NaLaHf2O6 in Cmmm
functional: MACE-MPA-0 (machine-learned potential)
shear modulus (Hill average): 88.84 GPa
Young's modulus (Hill average): 224.6 GPa
Poisson's ratio (Hill average): 0.264
longitudinal speed of sound in a polycrystal: 6.053 km/s
transverse speed of sound in a polycrystal: 3.426 km/s
elastic Debye temperature: 476.5 K

TiSiO4 in P-421m, on the lattice of GeSiO4
functional: PBE
shear modulus (Hill average): 145.1 GPa
Young's modulus (Hill average): 373.2 GPa
elastic constant C11: 361.0 GPa
elastic constant C12: 248.1 GPa
elastic constant C13: 204.7 GPa

Cu2STe in P3m1
functional: PET-OMAD-S (machine-learned potential)
shear modulus (Hill average): 10.46 GPa
Young's modulus (Hill average): 29.97 GPa
elastic constant C11: 81.81 GPa
elastic constant C12: 67.16 GPa
elastic constant C13: 67.59 GPa
elastic constant C33: 112.0 GPa

Mg2SnSiO6 in R3
functional: r2SCAN
shear modulus (Hill average): 103.0 GPa
Young's modulus (Hill average): 258.6 GPa
elastic constant C11: 374.0 GPa
elastic constant C12: 142.8 GPa
elastic constant C13: 76.98 GPa